First-principles data

1. monoclinic ordered ReS₁.₅Se₀.₅ (#6), chlorine replacing selenium, 1 in every 4 substituted: LDA (remark: doubtful: it includes the strain energy of another functional's geometry) energy of substitution 0.01 eV
2. gamma-Nb₄N₃, oxygen replacing nitrogen (site 1 of 2), 1 in every 15 substituted: MACE-MPA-0 (machine-learned potential) energy of substitution -0.48 eV
3. tetragonal MoSi₂, antimony replacing silicon, 1 in every 18 substituted: PET-OMAD-S (machine-learned potential) energy of substitution 2.21 eV
4. HfTa2C3 (C2/m), N substituting for C (site 1 of 2), 1 in 15: AM05 (remark: doubtful: it includes the strain energy of another functional's geometry) energy of substitution -1.53 eV
5. orthorhombic ordered Ba₀.₅Ca₀.₅TiO₃ (#38), fluorine replacing oxygen (3-fold site), 1 in every 18 substituted: PBEsol energy of substitution -0.31 eV
6. orthorhombic Sn₃HfO₈ (#47), iron replacing tin (site 2 of 3), 1 in every 6 substituted: r²SCAN+rVV10 (remark: doubtful: it includes the strain energy of another functional's geometry) energy of substitution 2.78 eV
7. monoclinic B₆P₅As (#8), sulfur replacing phosphorus (site 4 of 5), 1 in every 15 substituted: PBEsol (remark: doubtful) energy of substitution 1.54 eV
8. trigonal ordered Hf₀.₇₅Ti₀.₂₅S₁.₂₅Se₀.₇₅ (#156), niobium replacing titanium, 1 in every 4 substituted: vdW-DF2 (remark: doubtful: it includes the strain energy of another functional's geometry) energy of substitution 1.24 eV
9. monoclinic ordered Ga₀.₆Al₀.₄As (#8), bismuth replacing arsenic (site 4 of 5), 1 in every 15 substituted: PET-OMat-S (machine-learned potential) energy of substitution 1.23 eV
10. Ba3HfTi2O9 (Pmm2), Cl substituting for O (site 5 of 6), 1 in 18: PBEsol (remark: doubtful: it includes the strain energy of another functional's geometry) energy of substitution 4.19 eV
11. FeAsS (P21/c), Sn substituting for As, 1 in 12: SevenNet-0 (machine-learned potential) energy of substitution 0.66 eV
12. WMo3STe7 (Pm), As substituting for S, 1 in 4: PET-OMAD-S (machine-learned potential) (remark: doubtful: it includes the strain energy of another functional's geometry) energy of substitution 1.45 eV